Computed values

## m-phase HfO2 (P21/c) containing yttrium at 6.25% and niobium at 6.25% of all cations, clamped to the polar phase's (001) plane at +2% biaxial strain, in its own lowest orientation, one quasi-random Hf28Y2Nb2O64 cell
DFT (r2SCAN) results
remark: not checked against measurements
shortest cell edge in the pseudocubic setting: 5.137 Å
length of the middle pseudocubic axis: 5.143 Å
maximum pseudocubic lattice parameter: 5.363 Å

## HfO2:Ce (6.25 cat%) in the monoclinic P21/c phase, clamped to the polar phase's (111) plane at 0% biaxial strain, in its own lowest orientation, one quasi-random Hf30Ce2O64 cell
DFT (PBEsol) results
remark: not checked against measurements; the monoclinic phase is strongly distorted
shortest cell edge in the pseudocubic setting: 5.067 Å
length of the middle pseudocubic axis: 5.184 Å
maximum pseudocubic lattice parameter: 5.402 Å

## P21/c monoclinic phase of HfO2 with Sc dopants at 6.25% of cation sites and charge-neutralizing O vacancies at 1.56% of sites, clamped to the polar phase's (111) plane at -2% biaxial strain, in its own lowest orientation, one quasi-random Hf30Sc2O63 cell
DFT-LDA results
remark: not checked against measurements; the monoclinic phase is strongly distorted
shortest cell edge in the pseudocubic setting: 4.982 Å
length of the middle pseudocubic axis: 5.091 Å
maximum pseudocubic lattice parameter: 5.267 Å

## nonpolar orthorhombic Pbcn HfO2 co-doped with 6.25 cat.% Al and 3.12 cat.% Si and charge-compensated by vacancies on 1.56% of the oxygen sites, stress-free, one quasi-random Hf29Al2SiO63 cell
r²SCAN+rVV10 results
remark: not checked against measurements
shortest cell edge in the pseudocubic setting: 4.892 Å
length of the middle pseudocubic axis: 5.126 Å
maximum pseudocubic lattice parameter: 5.572 Å

## m-phase ZrO2 (P21/c) containing gallium at 12.5% and tantalum at 12.5% of all cations, stress-free, one quasi-random Zr24Ga4Ta4O64 cell
hybrid DFT (HSE06) results
remark: not checked against measurements
shortest cell edge in the pseudocubic setting: 5.096 Å
length of the middle pseudocubic axis: 5.106 Å
maximum pseudocubic lattice parameter: 5.325 Å

## monoclinic (P21/c) ZrO2 with Gd on 6.25% of the cation sites and compensating vacancies on 1.56% of the O sites, clamped to the polar phase's (001) plane at 0% biaxial strain, in its own lowest orientation, one quasi-random Zr30Gd2O63 cell
DFT (r2SCAN) results
remark: not checked against measurements
shortest cell edge in the pseudocubic setting: 5.099 Å
length of the middle pseudocubic axis: 5.292 Å
maximum pseudocubic lattice parameter: 5.349 Å

## polar orthorhombic (Pca21) Hf0.5Zr0.5O2 with Ti on 6.25% of the cation sites, clamped to the polar phase's (001) plane at 0% biaxial strain, in its own lowest orientation, one quasi-random Hf15Zr15Ti2O64 cell
r²SCAN+rVV10 results
remark: not checked against measurements
shortest cell edge in the pseudocubic setting: 5.019 Å
length of the middle pseudocubic axis: 5.049 Å
maximum pseudocubic lattice parameter: 5.243 Å

## P21/c monoclinic phase of ZrO2 with B dopants at 6.25% of cation sites and charge-neutralizing O vacancies at 1.56% of sites, stress-free, one quasi-random Zr30B2O63 cell
r²SCAN+rVV10 results
remark: not checked against measurements
shortest cell edge in the pseudocubic setting: 5.141 Å
length of the middle pseudocubic axis: 5.178 Å
maximum pseudocubic lattice parameter: 5.337 Å

## tetragonal Hf0.5Zr0.5O2 (P42/nmc), clamped to the polar phase's (011) plane at +1% biaxial strain, in its own lowest orientation, one quasi-random Hf16Zr16O64 cell
DFT-LDA results
remark: not checked against measurements
shortest cell edge in the pseudocubic setting: 5.012 Å
length of the middle pseudocubic axis: 5.012 Å
maximum pseudocubic lattice parameter: 5.250 Å

## monoclinic (P21/c) HfO2 with Ca on 3.12% of the cation sites and compensating vacancies on 1.56% of the O sites, stress-free, one quasi-random Hf31CaO63 cell
DFT-LDA results
remark: not checked against measurements
shortest cell edge in the pseudocubic setting: 5.060 Å
length of the middle pseudocubic axis: 5.145 Å
maximum pseudocubic lattice parameter: 5.228 Å

## non-polar orthorhombic (Pbcn) Hf0.5Zr0.5O2 with S on 3.12% of the anion sites, stress-free, one quasi-random Hf16Zr16O62S2 cell
r²SCAN+rVV10 results
remark: not checked against measurements
shortest cell edge in the pseudocubic setting: 4.997 Å
length of the middle pseudocubic axis: 5.225 Å
maximum pseudocubic lattice parameter: 5.698 Å

## P21/c Hf0.5Zr0.5O2 co-doped with 6.25% Y and 6.25% Sc on the cation sublattice, charge-compensated by vacancies on 3.12% of O sites, stress-free, one quasi-random Hf14Zr14Y2Sc2O62 cell
DFT-LDA results
remark: not checked against measurements
shortest cell edge in the pseudocubic setting: 5.116 Å
length of the middle pseudocubic axis: 5.146 Å
maximum pseudocubic lattice parameter: 5.264 Å

## antipolar Pbca phase of HfO2 with 6.25% Ti substitution on the cation sublattice, clamped to the polar phase's (111) plane at -1% biaxial strain, in its own lowest orientation, one quasi-random Hf30Ti2O64 cell
DFT-LDA results
remark: not checked against measurements
shortest cell edge in the pseudocubic setting: 4.918 Å
length of the middle pseudocubic axis: 4.969 Å
maximum pseudocubic lattice parameter: 5.146 Å

## antipolar orthorhombic (Pbca) ZrO2 with Gd on 6.25% of the cation sites and compensating vacancies on 1.56% of the O sites, stress-free, one quasi-random Zr30Gd2O63 cell
DFT (PBEsol) results
remark: not checked against measurements
shortest cell edge in the pseudocubic setting: 5.042 Å
length of the middle pseudocubic axis: 5.103 Å
maximum pseudocubic lattice parameter: 5.263 Å

## orthorhombic HfO2 (Pbcn, nonpolar) doped with 6.25 cation% Nb and 3.12 anion% N, stress-free, one quasi-random Hf30Nb2O62N2 cell
DFT (PBEsol) results
remark: not checked against measurements
shortest cell edge in the pseudocubic setting: 4.898 Å
length of the middle pseudocubic axis: 5.190 Å
maximum pseudocubic lattice parameter: 5.716 Å

## charge-compensated Al-doped tetragonal HfO2 (P42/nmc) with Al on 6.25% of cation sites and vacancies on 1.56% of O sites, clamped to the polar phase's (001) plane at 0% biaxial strain, in its own lowest orientation, one quasi-random Hf30Al2O63 cell
r²SCAN+rVV10 results
remark: not checked against measurements; the tetragonal cell is distorted, and is tetragonal only on average
shortest cell edge in the pseudocubic setting: 4.998 Å
length of the middle pseudocubic axis: 5.053 Å
maximum pseudocubic lattice parameter: 5.223 Å

## tetragonal (P42/nmc) ZrO2 with Ca on 3.12% of the cation sites and compensating vacancies on 1.56% of the O sites, clamped to the polar phase's (001) plane at -2% biaxial strain, in its own lowest orientation, one quasi-random Zr31CaO63 cell
DFT-LDA results
remark: not checked against measurements
shortest cell edge in the pseudocubic setting: 4.920 Å
length of the middle pseudocubic axis: 5.071 Å
maximum pseudocubic lattice parameter: 5.110 Å

## Sc,Nb co-doped antipolar orthorhombic Pbca ZrO2 with 6.25% Sc and 6.25% Nb on the cation sites, stress-free, one quasi-random Zr28Sc2Nb2O64 cell
DFT-LDA results
remark: not checked against measurements
shortest cell edge in the pseudocubic setting: 4.969 Å
length of the middle pseudocubic axis: 5.018 Å
maximum pseudocubic lattice parameter: 5.196 Å

## antipolar orthorhombic ZrO2 (space group Pbca) in which yttrium and germanium substitute for 6.25% and 3.12% of the cations, respectively, and 1.56% of the oxygen sites are left empty to compensate, stress-free, one quasi-random Zr29Y2GeO63 cell
r²SCAN+rVV10 results
remark: not checked against measurements
shortest cell edge in the pseudocubic setting: 5.053 Å
length of the middle pseudocubic axis: 5.082 Å
maximum pseudocubic lattice parameter: 5.263 Å

## Hf0.5Zr0.5O2 with the monoclinic P21/c structure, N incorporated on 9.38% of anion sites, O-site vacancies (4.69%) providing charge compensation, stress-free, one quasi-random Hf16Zr16O55N6 cell
hybrid DFT (HSE06) results
remark: not checked against measurements
shortest cell edge in the pseudocubic setting: 5.169 Å
length of the middle pseudocubic axis: 5.172 Å
maximum pseudocubic lattice parameter: 5.308 Å

## tetragonal (P42/nmc) ZrO2 with Fe on 18.8% of the cation sites and compensating vacancies on 4.69% of the O sites, stress-free, one quasi-random Zr26Fe6O61 cell
DFT-LDA results
remark: not checked against measurements; the tetragonal cell is distorted, and is tetragonal only on average; an electronic state is unsure
shortest cell edge in the pseudocubic setting: 5.000 Å
length of the middle pseudocubic axis: 5.021 Å
maximum pseudocubic lattice parameter: 5.085 Å

## tetragonal (P42/nmc) HfO2 with Zr on 50% of the cation sites, the dopants occupying adjacent cation planes in turn, normal to the c axis of the polar phase, stress-free, Hf16Zr16O64 cell
DFT (r2SCAN) results
shortest cell edge in the pseudocubic setting: 5.075 Å
length of the middle pseudocubic axis: 5.075 Å
maximum pseudocubic lattice parameter: 5.213 Å

## P21/c monoclinic phase of ZrO2 with Ca dopants at 9.38% of cation sites and charge-neutralizing O vacancies at 4.69% of sites, stress-free, one quasi-random Zr29Ca3O61 cell
hybrid DFT (HSE06) results
remark: not checked against measurements
shortest cell edge in the pseudocubic setting: 5.183 Å
length of the middle pseudocubic axis: 5.194 Å
maximum pseudocubic lattice parameter: 5.334 Å

## ZrO2 in the tetragonal P42/nmc phase with 3.12% silicon substitution on the cation sublattice, stress-free, one quasi-random Zr31SiO64 cell
r²SCAN+rVV10 results
remark: not checked against measurements
shortest cell edge in the pseudocubic setting: 5.074 Å
length of the middle pseudocubic axis: 5.074 Å
maximum pseudocubic lattice parameter: 5.190 Å